First-principles data

[r2SCAN+D3(BJ)] GaBN2 (P-6m2), at 2 GPa: electron band mass = 0.51 m_e